Calculated properties

InGaAl3P5 in R3m, +3.6% biaxial strain in the (0001) plane, other dimensions held by DFT (r2SCAN) → electron effective mass 0.17 m_0
trigonal Mg7CdS6Se2 in P3m1 by HLE16 → electron effective mass 0.51 m_0
BaSiBr6 in Fm-3m by hybrid DFT (HSE06) → electron effective mass 0.44 m_0
monoclinic Bi2Si2O7 in C2/m, biaxially strained by +1% in the (001) plane, cell otherwise fixed by DFT (r2SCAN) → electron effective mass 0.74 m_0
orthorhombic Sn2GeSi5 in Imm2 by MS1 → electron effective mass 0.19 m_0
monoclinic C6Cl4S4 in P2_1/c, -1.2% uniaxial strain parallel to [001] by r²SCAN+D3(BJ) → electron effective mass 1.47 m_0
monoclinic GeClBr in C2/m, under 4 GPa by r²SCAN+rVV10 → electron effective mass 0.42 m_0
cubic magnesium titanium oxide (Mg6TiO8) in Fm-3m, +2% uniaxial strain parallel to [001] by DFT (LDA) (remark: doubtful) → electron effective mass 2.66 m_0
rhombohedral La2Te2S in R-3m, biaxially strained by +3% in the (0001) plane, cell otherwise fixed by rev-vdW-DF2 → electron effective mass 0.71 m_0
TlHF2 in P63/mmc by TASK → electron effective mass 0.70 m_0
triclinic C3H5NSe2 in P-1 by OFR2 (remark: doubtful) → electron effective mass 3.23 m_0
rhombohedral Al3NO7 in R3m by DFT (LDA) (remark: doubtful) → electron effective mass 6.68 m_0
triclinic C10H24Cu2N4O8 in P-1, under 2 GPa by HSE06+D3(BJ) (remark: not the ground state; doubtful) → electron effective mass 4.90 m_0
trigonal barium hafnium tantalum oxide (BaHfTa2O8) in P-3m1 by optPBE-vdW → electron effective mass 1.02 m_0
AgAu3Al4O8 in R-3m by DFT (PBEsol) → electron effective mass 0.64 m_0
cubic LiCs2NF6 in Fm-3m, under 9 GPa by DFT (LDA) → electron effective mass 1.74 m_0
rhombohedral barium lead tantalum oxide (BaPb2Ta2O8) in R3m by OFR2 → electron effective mass 0.99 m_0
tetragonal GaBa2O3Br in P4/nmm, under 9 GPa by DFT (r2SCAN) → electron effective mass 0.41 m_0
tetragonal potassium cadmium hydride (K2CdH4) in I4/mmm by LAK → electron effective mass 0.43 m_0
monoclinic C12H32N2S9 in C2 by r²SCAN+D3(BJ) (remark: doubtful) → electron effective mass 5.36 m_0
double perovskite strontium aluminum niobate by hybrid DFT (HSE06) → electron effective mass 0.87 m_0
RbCrSe2O8 in P-3, on the lattice of RbCrS2O8 by DFT (r2SCAN) → electron effective mass 2.80 m_0
r-boron nitride in R3m, shear strain of +1.5% between the [1-100] and [11-20] directions by hybrid DFT (HSE06) → electron effective mass 0.48 m_0
orthorhombic ZnSiSb2 in Pna2_1 by DFT (r2SCAN) → electron effective mass 0.31 m_0